{"formula": "noncrystalline SiO₂ with a surface Si-CH₃ concentration of 4.1 per nm²", "case": "reaction Ru(tmm)(CO)3 → Ru(tmm)(CO)2* + CO (Ru(tmm)(CO)3 = tricarbonyl(trimethylenemethane)ruthenium), 1.45 nm² supercell, gas pressure 10 Pa", "xc": "transition-state theory on optB88-vdW//r²SCAN+rVV10", "remark": "r2SCAN+rVV10 missed its lab check on sticking probabilities; may include the release of crowding strain; one patch of a glass that a learned potential made; the saddle may be that of another motion; the slab may have a lower form", "log10 of the net rate per site in s⁻¹, ignoring competing reactions (150 °C)": -11.3, "log10 of the net rate per site in s⁻¹, ignoring competing reactions (250 °C)": -8.8, "log10 of the net rate per site in s⁻¹, ignoring competing reactions (350 °C)": -7.0, "log10 of the net rate per site in s⁻¹, ignoring competing reactions (450 °C)": -5.8}
{"formula": "amorphous HfO₂ with 6.7×10¹⁴ OH/cm²", "case": "reaction C3H7O* + H* → iPrOH at a full inhibitor layer of isopropanol (bound by iPrOH + OH* → C3H7O* + H2O; 5.0 per nm²), 1.19 nm² periodic slab model", "xc": "transition-state theory on HSE06-D3(BJ)//r²SCAN+rVV10", "remark": "r2SCAN+rVV10 missed its lab check on layers' densities and losses; one patch of a glass that a learned potential made; the loss may only thin the layer", "log10 of the net rate per site in s⁻¹, ignoring competing reactions (150 °C)": 5.5, "log10 of the net rate per site in s⁻¹, ignoring competing reactions (250 °C)": 7.8, "log10 of the net rate per site in s⁻¹, ignoring competing reactions (350 °C)": 9.1, "log10 of the net rate per site in s⁻¹, ignoring competing reactions (450 °C)": 9.7}
{"formula": "bare W(110)", "case": "reaction Ru(tmm)(CO)3 → Ru(tmm)(CO)2* + CO* (Ru(tmm)(CO)3 = tricarbonyl(trimethylenemethane)ruthenium) at a full inhibitor layer of 3-hexyne (bound by hexyne → C6H9* + ½ H2; 3.4 per nm²), 1.48 nm² cell, gas at 10 Pa", "xc": "transition-state theory on optB88-vdW//r²SCAN+rVV10", "remark": "not checked against measurements; a higher saddle may lie on the way; with estimated vibrations", "log10 of the net rate per site in s⁻¹, ignoring competing reactions (150 °C)": -27.6, "log10 of the net rate per site in s⁻¹, ignoring competing reactions (250 °C)": -22.9, "log10 of the net rate per site in s⁻¹, ignoring competing reactions (350 °C)": -19.7}
{"formula": "amorphous Si₃N₄ with 4.3 NH₂ and 4.3 NH per 100 Å² of surface", "case": "reaction N-H* + MoCl5 → N-MoCl4* + HCl at a full inhibitor layer of benzenethiol (bound by PhSH + NH2* → C6H5S* + NH3; 3.4 per nm²), less one molecule per cell,, 1.16 nm² supercell, gas pressure 10 Pa", "xc": "transition-state theory on HSE06-D3(BJ)//r²SCAN+rVV10", "remark": "not checked against measurements; from a constrained structure, not a true saddle; its edge-sharing tetrahedra may be unusually reactive; one patch of a glass that a learned potential made; the slab has a lower form; with estimated vibrations", "log10 of the net rate per site in s⁻¹, ignoring competing reactions (250 °C)": 4.1, "log10 of the net rate per site in s⁻¹, ignoring competing reactions (400 °C)": 4.1, "log10 of the net rate per site in s⁻¹, ignoring competing reactions (550 °C)": 3.8}
{"formula": "bare Ru(0001)", "case": "reaction RuO4 → RuO3* + O* at a full inhibitor layer of methanethiol (bound by MeSH → CH3S* + ½ H2; 6.3 per nm²), 1.57 nm² cell, gas at 10 Pa", "xc": "transition-state theory on r²SCAN+rVV10", "remark": "not checked against measurements; an unconfirmed saddle; other bonds change too; the adsorbed precursor is ionized, so this holds only at about one per cell; the inhibitors move aside, over an unknown barrier; with estimated vibrations", "log10 of the net rate per site in s⁻¹, ignoring competing reactions (150 °C)": 4.3, "log10 of the net rate per site in s⁻¹, ignoring competing reactions (250 °C)": 4.3, "log10 of the net rate per site in s⁻¹, ignoring competing reactions (350 °C)": 4.2}
{"formula": "clean Mo(110) surface", "case": "reaction C2H5S* → C2H4 + SH* at a full inhibitor layer of ethanethiol (bound by EtSH → C2H5S* + ½ H2; 5.9 per nm²), 1.54 nm² periodic slab model", "xc": "transition-state theory on optB88-vdW//r²SCAN+rVV10", "remark": "r2SCAN+rVV10 missed its lab check on layers' densities and losses; the loss may only thin the layer; with estimated vibrations", "log10 of the net rate per site in s⁻¹, ignoring competing reactions (150 °C)": -1.5, "log10 of the net rate per site in s⁻¹, ignoring competing reactions (250 °C)": 1.3, "log10 of the net rate per site in s⁻¹, ignoring competing reactions (350 °C)": 3.2, "log10 of the net rate per site in s⁻¹, ignoring competing reactions (450 °C)": 4.6}
{"formula": "amorphous Al2O3 with 7.2 OH per nm²", "case": "reaction O-[C3H9Si]* + MoO2Cl2 → O-MoO2Cl* + [C3H9Si]Cl at a full inhibitor layer of hexamethyldisilazane (bound by SiMe3(NHSiMe3) + H* → SiC3H9* + SiC3H11N; 2.7 per nm²), less one molecule per cell,, 1.11 nm² cell, gas at 10 Pa", "xc": "transition-state theory on HSE06-D3(BJ)//r²SCAN+rVV10", "remark": "not checked against measurements; one patch of a glass that a learned potential made; the slab has a lower form; with estimated vibrations", "log10 of the net rate per site in s⁻¹, ignoring competing reactions (250 °C)": -3.3, "log10 of the net rate per site in s⁻¹, ignoring competing reactions (400 °C)": -3.0, "log10 of the net rate per site in s⁻¹, ignoring competing reactions (550 °C)": -2.7}
{"formula": "Cu2O(100) with 5.6 bridging OH per nm² (a model of copper's native oxide)", "case": "reaction Ru(EtCp)2 → C14H17Ru* + H* (by C-H scission, and then H2O leaves to the gas; Ru(EtCp)2 = bis(ethylcyclopentadienyl)ruthenium) at a full inhibitor layer of (dimethylamino)trimethylsilane (bound by SiMe3(NMe2) + H* → SiC3H9* + C2H7N; 2.8 per nm²), less one molecule per cell,, 1.43 nm² cell, gas at 10 Pa", "xc": "transition-state theory on rev-vdW-DF2//r²SCAN+rVV10", "remark": "not checked against measurements; from a constrained structure, not a true saddle; the highest top is that of the by-product's leaving; the true top may be higher; with estimated vibrations", "log10 of the net rate per site in s⁻¹, ignoring competing reactions (150 °C)": -13.5, "log10 of the net rate per site in s⁻¹, ignoring competing reactions (250 °C)": -11.2, "log10 of the net rate per site in s⁻¹, ignoring competing reactions (350 °C)": -9.6}
{"formula": "bare TiN(100)", "case": "reaction [C2H3O2]* + Ru(chd)(CO)3 → [C2H3O2]Ru(chd)(CO)2* + CO (Ru(chd)(CO)3 = tricarbonyl(1,3-cyclohexadiene)ruthenium) at a full inhibitor layer of acetic acid (bound by AcOH → C2H3O2* + ½ H2; 5.6 per nm²), 1.78 nm² cell, gas at 10 Pa", "xc": "transition-state theory on rev-vdW-DF2//r²SCAN+rVV10", "remark": "not checked against measurements; from a constrained structure, not a true saddle; its electronic state is in doubt; the final products' energy is unknown; with estimated vibrations", "log10 of the net rate per site in s⁻¹, ignoring competing reactions (150 °C)": -50.3, "log10 of the net rate per site in s⁻¹, ignoring competing reactions (250 °C)": -41.2, "log10 of the net rate per site in s⁻¹, ignoring competing reactions (350 °C)": -35.0}